According to r²SCAN+rVV10, the (112̄0) surface plane of As₂S₃ (P6₃cm) has an ionization potential of 5.43 eV.
According to r²SCAN, the (110) surface plane of ordered Sn₀.₅Si₀.₅O₂ (I4₁md) has an ionization potential of 7.73 eV.
According to r²SCAN, magnesium zirconium mercury boride (MgZrHgB₃) (P3̄m1) has a magnetic moment of 0.00 μB/atom.
At the a learned potential, on slabs that it relaxed and DFT didn't level, Rh2O3(II)-type In₂O₃ shows a mean surface energy of the equilibrium shape, from slabs that a learned potential relaxed and DFT didn't of 1.62 J/m², a share of the equilibrium shape on its main form of face, from slabs that a learned potential relaxed and DFT didn't of 25 %, a flatness of the equilibrium shape, from slabs that a learned potential relaxed and DFT didn't of 1.06, an elongation of the equilibrium shape, from slabs that a learned potential relaxed and DFT didn't of 1.01 and a sphericity of the equilibrium shape, from slabs that a learned potential relaxed and DFT didn't of 0.97.
At the the study of doping limits (r²SCAN, against HSE06's band edges) level, Hg2ZnBeS4 (I-4) shows a p-type doping limit above the valence-band top of 0.06 eV, a n-type doping limit below the conduction-band bottom of 0.11 eV and a higher doping limit of 0.11 eV.
According to r²SCAN, Nd₄Si₂O₇Te₂Se (I4₁/amd) (remark: 4f moments left out) has a magnetic moment of 0.00 μB/atom.
According to r²SCAN, chalcopyrite BeSnAs2 (I-42d) has a density of 5.18 g/cm³, an energy above competing phases of -73 meV/atom and a cohesive energy of 3.45 eV/atom.
According to r²SCAN+rVV10, the (113) surface plane of NdCuBi₂ intermetallic (P4/nmm) has a surface energy of 0.88 J/m2.
At the HSEsol level, Mg3Hg4Cd8SnS16 (P-4m2) shows a calculated band gap with spin-orbit coupling of 0.61 eV, a density of 5.05 g/cm³ and an energy above competing phases of 52 meV/atom.
At the r²SCAN level, the (10-10) surface of Sr3Ga3Ge2SbO14 (P321) shows an ionization potential of 6.27 eV.
According to HSEsol, cesium aluminum thorium selenide (Cs₂₃AlTh₁₂Se₃₆) (Cm) has a volume of 37.0 Å³/atom.
According to r²SCAN+rVV10, ScSiTe3 (R-3) has a bulk modulus of 26 GPa.